DFT results

Ga(iPr)3 adsorbed on α-cristobalite SiO2(101) with 4.9 single silanols per nm², coverage 0.61 per nm², intact / HSE06-D3//r²SCAN+rVV10 (remark: the same calculation in r2SCAN+rVV10 missed its lab check) / E$_{ads}$ (negative for stable adsorption) -1.09 eV
amorphous InGaZnO$_{4}$ quenched at 270 K/ps, Ga atom (bonded to 4 O at 1.80 to 1.90 Å) (the lower in coupling of 2 such), defect-free, quenched sample 7 / r²SCAN with semicore states (remark: such values missed their lab check; a learned potential made the glass) / ⁷¹Ga quadrupole coupling C_Q (eQV_zz/h) -18.4 MHz